Simulation summary

1. TiMoTe4 (Pmn21), sheet, 2 layers: r2SCAN+D3(BJ) energy of cleavage 0.58 J m⁻²
2. γ-Ni: GGA-PBE N(E) within ~0.2 eV of EF 1.596 states/eV per atom, average vF 2.921 10⁵ m/s, degree of spin polarisation around EF -79.60 %, largest on-site spin moment 0.647 Bohr magnetons [observed: ordered moment 0.6 μB (fcc, for Ni, 0 K, neutron diffraction)]